With PBEsol, we obtain for Cs2Cu2SSe in Amm2 a conduction-band effective mass of 0.35 m_0.